Calculated properties

Task: estimate the r2SCAN+rVV10 result for InScO3 (P63/mmc).
Answer: calculated direct band gap 2.909 eV

Task: estimate the GFN1-xTB (tight binding) result for beta-Si$_{3}$N$_{4}$ ((0001) biaxial strain, ε = +1%).
Answer: direction-averaged hole mass m$_{h}$ (harmonic mean) 1.760 mₑ, strain energy per atom 2.890 meV atom⁻¹ and direction-averaged in-plane stress σ$_{ip}$ (positive for tension) 4.040 GPa

Q: What does DFT-r2SCAN give for RbMoIn$_{2}$F$_{6}$ (Fm-3m, No. 225)?
A: The average volume per atom is 19.9 A^3/atom.

Task: estimate the DFT-PBE result for ScGaO3 (R3c) (-2% biaxial strain in the (0001) plane).
Answer: direction-averaged in-plane stress σ$_{ip}$ (positive for tension) -7.777 GPa

Q: What does DFT-PBE give for an atomically thin sheet of ordered W$_{0.5}$Mo$_{0.5}$O$_{3}$ (remark: doubtful: it includes the strain energy of another functional's geometry)?
A: The formation energy from the elements is -1.99 eV atom⁻¹.

Task: estimate the PET-OMat-S (machine-learned potential) result for Li$_{3}$Au$_{5}$ (P3m1, No. 156).
Answer: Voigt–Reuss–Hill shear modulus 11.10 GPa, Hill Young's modulus E$_{H}$ 31.50 GPa, stiffness matrix element C11 82.99 GPa, stiffness matrix element C12 70.71 GPa, stiffness matrix element C13 46.63 GPa and stiffness matrix element C33 93.27 GPa

Q: What does MACE-MPA-0 (machine-learned potential) give for CoNiCu (C2, No. 5)?
A: The bulk modulus is 177 GPa.

Task: estimate the DFT-PBEsol result for Ba$_{3}$PbO (Pm-3m, No. 221) (using the Sr$_{3}$PbO cell parameters).
Answer: ν$_{H}$ 0.295, polycrystalline longitudinal sound velocity 4.114 km s⁻¹, transverse sound velocity v$_{t}$ of the polycrystalline aggregate 2.219 km s⁻¹ and θ$_{D}$ from the mean sound velocity 246.5 K